| crystal | space group | case | functional | remark | result |
|---|---|---|---|---|---|
| a-SiO2 slab with 4.1 surface OH per nm² | - | AsH3 adsorbed, supercell area of 1.45 nm² | transition-state theory on rev-vdW-DF2//r2SCAN+rVV10 | not checked against measurements; one patch of a glass that a learned potential made; the slab has a lower form | Arrhenius E_des for intact molecular desorption at 250 °C 0.28 eV; log10 k_des (k_des in s⁻¹) for desorption of the intact molecule at 150 °C 11.2; log10 k_des (k_des in s⁻¹) for desorption of the intact molecule at 250 °C 11.9; log10 k_des (k_des in s⁻¹) for desorption of the intact molecule at 350 °C 12.3; log10 k_des (k_des in s⁻¹) for desorption of the intact molecule at 450 °C 12.6 |
| cubic ZnS | F-43m | 1/2[1-10](111) slip, shuffle-set slip, 10×10²⁰ conduction electrons per cubic centimeter | PBEsol on r2SCAN geometries | not checked against measurements | γ_us (normal relaxation only) 786 mJ/m² |
| InGaZnO4 | P2/m | vanadium (V, which isn't a vacancy) on Ga's site, with its cations ordered, net spin 0 μB at charge +2 and 1 μB at charge +1 | DD-r2SCAN | such values missed their lab check | Franck–Condon relaxation energy in charge state +2 after a vertical transition from charge state +1 1.18 eV; Huang-Rhys parameter for charge state +2, from the relaxed geometry of charge state +1 28; effective vibrational energy ħΩ of the charge +2 state along the +2/+1 configuration coordinate 37 meV; Franck–Condon relaxation energy in charge state +1 after a vertical transition from charge state +2 1.30 eV; Huang-Rhys parameter for charge state +1, from the relaxed geometry of charge state +2 33; effective vibrational energy ħΩ of the charge +1 state along the +2/+1 configuration coordinate 35 meV |
| the gas-phase reaction CF2CCHCCF → CFCCHCCF + F | - | - | r2SCAN+rVV10//PBE0-D3(BJ) | not checked against measurements | Δ_rH(298 K) 453.8 kJ/mol |
| freestanding (100)-oriented ZrO2 thin film 6 cation layers thick, cut from the ferroelectric orthorhombic Pca2_1 phase | - | top and bottom surfaces each with 2 adsorbed HCl per 26 Å² cell, polar direction c | r2SCAN+rVV10 | not checked against measurements | average surface M–O_4c bond length 2.21 angstrom; average Bader charge of surface O_4c -1.35 e; ⟨d_M–OH⟩ for surface μ_2-OH 2.07 angstrom; average net charge from Bader analysis of surface OH attached to 2 metal centers -0.65 e |
| an isolated pair of neutral He and Re atoms | - | lowest electronic state found, the interaction energy over the bare nuclei's repulsion | scalar-relativistic r2SCAN | not checked against measurements; lacks spin-orbit coupling, which matters here | interatomic screening function at 3.25 Å separation 8.17e-05 |
| CCHCCHCO(ads) on Ni(111) | - | - | rev-vdW-DF2 | this method missed its lab check | reaction energy to form it from the gases CH4, H2O and H2 6.35 eV |
| AlN | P63mc | ordered alloy with Ca on 1 of 8 Al sites, wurtzite structure, neutral Al7CaN8 cell of symmetry Cm, in tension along [0001], other stresses relaxed | r2SCAN | the cell distorts with no load, and only one orientation of that was followed | lateral strain in the [-12-10] direction at 12.2% elongation -1.8 %; lateral strain in the [-12-10] direction at 12.5% elongation -1.8 %; lateral strain in the [-12-10] direction at 12.8% elongation -1.8 % |
| As_2O≡Ga• centre near the interface of Al2O3 on cation-terminated In0.5Ga0.5As(001) | - | 0.5 Å into the In0.5Ga0.5As from interface 2, the lower cation-terminated (001) face of In0.5Ga0.5As against Al2O3, total charge 0, reaction: Ga-H + H2O → Ga-OH + H2 | r2SCAN | one path at one site in one model; an end point may not be fully relaxed; more than one step, with one saddle converged; the path dips below its end; the products have a lower arrangement; only H's modes are counted, with one too many at the saddle; not checked against measurements | zero-point energy correction to the forward activation energy, with hydrogen -0.046 eV; zero-point energy contribution to the forward reaction barrier for deuterium -0.032 eV; zero-point vibrational energy correction to the reverse activation barrier, ordinary hydrogen (¹H) 0.083 eV; zero-point energy correction to the reverse barrier for deuterium 0.059 eV; zero-point energy correction to the reaction energy, with hydrogen -0.129 eV; zero-point energy contribution to ΔE of reaction, with deuterium -0.091 eV |
| aqueous cleavage of the Si-O bond of Si(OH)3-OSi(OH)3 (a cluster model of SiO2) by water (helped by NH4⁺) | - | 3 additional explicit H₂O, etchant at 1 mol L⁻¹, associative reaction path | LC-ωPBE-D3(BJ)/SMD//B3LYP-D4 | this method missed its lab check | ΔG_PC relative to isolated reactants (T = 25 °C) 29.6 kJ/mol |
| gas-phase reaction PCl2(NMe2) → PCl2 + NMe2 | - | - | a collision-limit estimate on r2SCAN-D4//PBE0-D3(BJ) | not checked against measurements | upper limit of log10 k∞ (k∞ in s⁻¹) at 200 °C -10.8; upper limit of log10 k∞ (k∞ in s⁻¹) at 300 °C -5.6; upper limit of log10 k∞ (k∞ in s⁻¹) at 400 °C -1.9 |
| gaseous TaF4(NCO) | - | name: tetrafluoro(isocyanato)tantalum | binary-encounter-Bethe (BEB) theory on Hartree-Fock orbitals with an ωB97M-V threshold | not checked against measurements; Hartree-Fock's electronic state may differ from DFT's | Maxwellian electron-impact ionization rate coefficient at T_e = 2 eV 3.3e-17 m³/s; Maxwellian electron-impact ionization rate coefficient at T_e = 3 eV 4.5e-16 m³/s; Maxwellian electron-impact ionization rate coefficient at T_e = 5 eV 4.9e-15 m³/s; Maxwellian electron-impact ionization rate coefficient at T_e = 10 eV 4e-14 m³/s |
| MoOI(ads) on Mo(110) | - | - | rev-vdW-DF2 | - | adsorption zero-point energy difference, adsorbed minus free state 0.03 eV; Bader net charge Q_ads -1.20 e; work function shift on adsorption at 1 adsorbate per 1.12 nm² -0.51 eV; highest adsorbate normal-mode frequency (harmonic approximation) 467 cm^-1 |
| tetragonal CuAl2 | I4/mcm | randomly located nitrogen interstitial defects (N_i), c = 11.9/100 per lattice site | r2SCAN on PBEsol geometries | a cell changed shape, which a film might not allow | approximate percentage of the projected density of states at E_F on Cu atoms 53 %; approximate percentage of the projected density of states at E_F on Al atoms 37 %; approximate percentage of the projected density of states at E_F on N atoms 10 % |
| O vacancy near the interface of SiO2 on Si0.75Ge0.25(001) at the in-plane lattice constant of Si | - | 0.2 Å into the Si0.75Ge0.25 from interface 2, at a site bonded to 2 Si, Fermi level at the VBM of Si0.75Ge0.25, against O2 molecules | HSE06 | one site in one model; a charge may be bound only by the small cell; not checked against measurements | defect formation energy E_f for q = +1 6.29 eV |
| Ir(CH2CHCH2)* + O* → Ir(CH2CCH2)* + OH* step on the (211) surface of Ir | - | - | rev-vdW-DF2 | - | C-H bond length in the transition state (breaking bond) 1.34 angstrom; H···O distance in the TS geometry (bond making) 1.26 angstrom; TS imaginary mode frequency with a frozen slab (absolute value) 1365 cm^-1; Bader charge on the adsorbate in the transition state (net) -0.59 e; ZPE correction to E_a,fwd -0.17 eV |
| the reaction SiHI* → SiI* + H* on Ni-terminated δ-Ni2Si(100) (axes b < a < c) | - | - | rev-vdW-DF2 | not checked against measurements; a bond is so stretched that an adsorbate may be little more than its pieces | ΔE_rxn (species adsorbed separately) 0.11 eV |
| amorphous In-Ga-Zn oxide (In:Ga:Zn = 3:1:2) | - | O atom (bonded to 1 In and 3 Zn; 3.39 Å from the defect) at interstitial H (charge +1; as a hydroxyl; nearest metals In at 2.5 Å, Zn at 2.5 Å, Zn at 2.5 Å, Ga at 2.7 Å and Ga at 3.0 Å) | r2SCAN | not checked against measurements; a learned potential made the glass; without the cell's charged background, about 0.2 eV higher per unit of positive charge; with the core hole its sign may differ | O 1s binding energy shift in the initial-state approximation, relative to the O mean in the pristine film 0.03 eV; change in the atom's initial-state O 1s binding energy on introducing the defect 0.16 eV |
| hydrogen-passivated Si0.5Ge0.5(100)-(2×1) surface with a single H on every dimer atom | - | SiH2Cl2 adsorbed, supercell area of 1.22 nm² | r2SCAN+rVV10 | one random arrangement of the alloy | change in the cell's dipole moment on adsorption (positive if its positive end points outward) -0.15 e Å; shift in the adsorption energy due to zero-point vibrations 0.01 eV; entropy change on adsorption (harmonic approximation, 250 °C, 1 bar) -144 J/(mol K) |
| bare Cu(111) surface | - | reaction Ta(NMe2)5 → Ta(NMe2)4* + NMe2* (Ta(NMe2)5 = pentakis(dimethylamido)tantalum), supercell area of 0.88 nm² | optB88-vdW//r2SCAN+rVV10 | not checked against measurements | reaction energy with the products still adsorbed, referenced to the separated reactants -0.61 eV |
| gas-phase dissociative ionization e⁻ + TaCl3(OEt) → TaCl3⁺ + OEt + 2 e⁻ | - | - | r2SCAN-D4//ωB97X-D3(BJ) | not checked against measurements; a structure keeps a stray imaginary mode | 0 K thermochemical threshold energy 11.93 eV |
| gaseous 2,2,6,6-tetramethyl-3,5-heptanedione (enol) (Hthd) | - | C atom (bonded to 3 H and C; C-C 1.54 Å; the lower in binding energy of 2 such; one of 3 alike), isolated molecular species | r2SCAN on r2SCAN+rVV10 geometries | - | Bader charge on C in the ground state -0.01 e; QTAIM charge of C in the presence of the core hole, including the hole's charge -1.12 e; spread of initial-state C 1s binding-energy shifts over like sites (maximum minus minimum) 0.09 eV |
| amorphous 4:2:3 indium-gallium-zinc oxide | - | Zn atom (bonded to 4 O; 3.44 Å from the defect) at interstitial H (charge -1; as a hydroxyl; nearest metals Zn at 2.4 Å, Ga at 2.5 Å, Zn at 3.0 Å, In at 3.2 Å and Ga at 3.3 Å) | r2SCAN | such values missed their lab check; a learned potential made the glass; it may ionize in a larger cell; metals trap two of the electrons, and in HSE06 such forms are almost never as stable as charge +1; includes a lasting rearrangement of the glass | ⁶⁷Zn quadrupole coupling C_Q (eQV_zz/h) 26.9 MHz; quadrupolar asymmetry parameter η_Q 0.33 |
| H/Si(100)-(2×1) at one H per dimer atom | - | inhibitor layer of 3-hexyne (bound by hexyne + H* → C6H11*), supercell area of 1.18 nm² | rev-vdW-DF2//r2SCAN+rVV10 | r2SCAN+rVV10 missed its lab check on layers' densities and losses; this layer may not form | number of molecules per unit area at saturation (until sites run out or further molecules gain over 0.5 eV less than the first) 3.4 molecules per nm² |
| gaseous AlH(NH3) | - | name: amminehydridoaluminium | binary-encounter-Bethe (BEB) theory on Hartree-Fock orbitals with an ωB97M-V threshold | not checked against measurements | peak electron-impact total ionization cross section (TICS) 8.20 Å²; electron energy at the peak of the ionisation cross section 50 eV |
| unimolecular decomposition SnHCl3⁻ → Cl⁻ + SnHCl2 in vacuum | - | - | ωB97M-V//ωB97X-D3(BJ) | not checked against measurements | 0 K dissociation energy 2.00 eV |
| (0001) surface of LaF3 | - | reaction La* + 3 F* + 2 CH3OH(g) → La vacancy + LaF(OCH3)2(g) + 2 HF(g) at a top La atom (originally bonded to 9 F), cell area 1.33 nm² | RPBE//r2SCAN+rVV10 | r2SCAN+rVV10 missed its lab check on which materials etch | overall reaction energy per atom removed 4.39 eV |
| reaction cyclo[CH(Si)CHCHCHCH]* → (Cp)* + Si* on Si-terminated tetragonal MoSi2(112) | - | - | optB88-vdW//rev-vdW-DF2 | the same calculation in rev-vdW-DF2 missed its lab check | reaction barrier measured from the adsorbed reactant 0.39 eV |
| Si2N2O on Si(001) | - | Si dangling bond (backed by three Si, a centre of the Pb family) with added H near the interface, 0.9 Å into the Si from interface 1 | HISS | one site in one model; a lower structure may be missing; the same calculation in HSE06 missed its lab check | binding energy E_b referenced to an isolated H atom, positive for a bound state, with the defect charge unchanged at 0 3.31 eV; H binding energy with respect to the isolated atom, Fermi energy at the valence-band edge of Si (positive if binding is favourable) 3.12 eV; H detachment energy to a free atom (electron chemical potential at Si midgap, positive if bound) 3.31 eV; binding energy relative to an isolated H atom with the Fermi level at the Si conduction band minimum (positive = bound) 3.30 eV |
| clean (001) face of TiSi2 in the C54 structure | - | surface Ti atom (bonded to 6 Si, and to 2 F of the adsorbate; level with the adsorbate-free surface's top heavy atom) beside intact adsorbed MoF6, surface coverage 0.64 nm⁻² | RPBE ΔSCF on r2SCAN+rVV10 geometries | its lab check passed, but had no case like this; the thin slab distorts; the surface is metastable, as it has a lower form; partly dissociated, with a bond stretched by over 18%; at best metastable, as a reacted form is lower; a bond of the surface opens | Ti 2p3/2 core-level shift with respect to the substrate line 0.95 eV |
| amorphous In2O3 (a-In2O3) | - | In atom (with a share of the trapped electrons; neighbours O at 2.18, 2.19, 2.20 and 2.25 Å; nearest metal In at 3.04 Å; 2.29 Å from the defect) at interstitial H (charge -1; as a hydroxyl; nearest metals In at 2.3 Å, In at 2.6 Å, In at 2.7 Å, In at 2.8 Å and In at 3.0 Å) | LAK on r2SCAN geometries | such values missed their lab check, which had only other elements; a learned potential made the glass; it may ionize in a larger cell; metals trap two of the electrons, and in HSE06 such forms are almost never as stable as charge +1; includes a lasting rearrangement of the glass | ¹¹⁵In C_Q -125 MHz; quadrupolar asymmetry parameter η_Q 0.56 |
| amorphous In-Ga oxide (In:Ga = 1:2) | - | O atom (bonded to 2 In and 1 Ga; 2.50 Å from the defect) at interstitial H (charge -1; as H on metal; nearest metals In at 1.8 Å, Ga at 1.9 Å, Ga at 3.2 Å, In at 3.3 Å and Ga at 3.7 Å) | r2SCAN | such values missed their lab check; a learned potential made the glass; usually not the lowest form at this charge | C_Q(¹⁷O) 6.11 MHz; quadrupolar asymmetry parameter η_Q 0.30 |